Simulation summary

[r2SCAN+rVV10] Tl4PdI6 (space group P4/mnc), (101) surface (remark: perhaps lowered by a distortion): surface energy = 0.34 J/m^2
[r2SCAN meta-GGA] LuMn3B2 (space group P6/mmm), (11-21)-oriented surface: surface energy = 2.23 J/m^2
[r2SCAN meta-GGA] TiNb (space group Cmmm), (010)-oriented surface: surface energy = 2.00 J/m^2
[r2SCAN+rVV10] NaSiN (space group R3m), (10-11)-oriented surface (remark: perhaps lowered by a distortion): surface energy = 0.84 J/m^2
[r2SCAN meta-GGA] BaSr2PN (space group P63/mmc), (11-23)-oriented surface (remark: perhaps lowered by a distortion): surface energy = 0.65 J/m^2
[r2SCAN meta-GGA] Ti2C (space group Fd-3m), (311) surface: surface energy = 2.63 J/m^2
[r2SCAN meta-GGA] CoNi4 (space group I4/m), (120)-oriented surface: surface energy = 2.52 J/m^2
[r2SCAN meta-GGA] Rb2KBi3O9 (space group P4/mmm), (001)-oriented surface: surface energy = 0.66 J/m^2
[r2SCAN+rVV10] Co2AlRh3S8 (space group R-3m), (02-21)-oriented surface: surface energy = 1.27 J/m^2
[r2SCAN meta-GGA] Ag2ZnTiSe4 (space group I-42m), (101)-oriented surface (remark: perhaps lowered by a distortion): surface energy = 0.26 J/m^2
[r2SCAN meta-GGA] Nb5TcNi2B6 (space group Cm), (312) surface, no spin: surface energy = 3.13 J/m^2
[r2SCAN meta-GGA] TcOsGa2AlGe (space group C2), (130)-oriented surface (remark: may be polar): surface energy = 1.81 J/m^2
[r2SCAN+rVV10] thortveitite (scandium disilicate), (111)-oriented surface: surface energy = 1.41 J/m^2
[r2SCAN meta-GGA] BaRu2Si2 (space group Fddd), (101)-oriented surface: surface energy = 1.33 J/m^2
[r2SCAN meta-GGA] Si11As4 (space group F-43m), (110) surface: surface energy = 1.29 J/m^2
[r2SCAN+rVV10] LiLa3Y3Al3Te2Se12 (space group P3), (2-1-11)-oriented surface: surface energy = 0.66 J/m^2
[GGA-PBEsol] Tc4GeSi (space group P4/mmm), (110)-oriented surface: surface energy = 2.32 J/m^2
[r2SCAN meta-GGA] HfCu4Si2 (space group P42/mnm), (221)-oriented surface: surface energy = 1.71 J/m^2
[r2SCAN meta-GGA] HgGa2SiAs4 (space group I-4), (110)-oriented surface (remark: may be polar): surface energy = 0.62 J/m^2
[r2SCAN+rVV10] TlLuTe2 (space group R-3m), (0001)-oriented surface, another cut (remark: may be polar): surface energy = 0.71 J/m^2
[r2SCAN meta-GGA] Sc2CdZn (space group Fm-3m), (211) surface: surface energy = 1.40 J/m^2
[r2SCAN meta-GGA] SnGe2N2 (space group Cmc21), (510)-oriented surface: surface energy = 1.13 J/m^2
[GGA-PBEsol] tetragonal chromium monoboride, (112)-oriented surface, no spin: surface energy = 3.20 J/m^2
[r2SCAN meta-GGA] Ca2LaTaO6 (space group P21), (11-2) surface: surface energy = 1.23 J/m^2